Computed values

Compound; Symmetry; Method; Result
Ca₃Au₂Zn₂As₄; #164; DFT-r2SCAN; "mean Bader charge on calcium atoms 1.47 e; mean Bader charge on gold atoms -0.76 e; mean Bader charge on zinc atoms 0.55 e; mean Bader charge on arsenic atoms -1.00 e"
BaNi₂As₂; #15; DFT-r2SCAN; "mean Bader charge on barium atoms 1.30 e; mean Bader charge on nickel atoms -0.03 e; mean Bader charge on arsenic atoms -0.62 e"
Sr₇Mn₄O₁₅; #14; r²SCAN+U; "mean Bader charge on strontium atoms 1.61 e; mean Bader charge on manganese atoms 1.96 e; mean Bader charge on oxygen atoms -1.27 e"
Na5Tb4Si4O16F; I-4; DFT-r2SCAN; "mean Bader charge on sodium atoms 0.89 e; mean Bader charge on terbium atoms 2.25 e; mean Bader charge on silicon atoms 3.30 e; mean Bader charge on oxygen atoms -1.61 e; mean Bader charge on fluorine atoms -0.85 e"
Mg₃NiO₄; #221; r²SCAN+U; "mean Bader charge on magnesium atoms 1.75 e; mean Bader charge on nickel atoms 1.24 e; mean Bader charge on oxygen atoms -1.62 e"
Ba₂BiV₂O₇(PO₄); #14; DFT-r2SCAN; "mean Bader charge on barium atoms 1.68 e; mean Bader charge on bismuth atoms 2.12 e; mean Bader charge on vanadium atoms 2.23 e; mean Bader charge on phosphorus atoms 3.83 e; mean Bader charge on oxygen atoms -1.25 e"
PaS₃; #11; r²SCAN+rVV10; "mean Bader charge on protactinium atoms 2.28 e; mean Bader charge on sulfur atoms -0.76 e"
Ti₄InPN₂; #187; DFT-r2SCAN; "mean Bader charge on titanium atoms 1.52 e; mean Bader charge on indium atoms -0.87 e; mean Bader charge on phosphorus atoms -1.38 e; mean Bader charge on nitrogen atoms -1.91 e"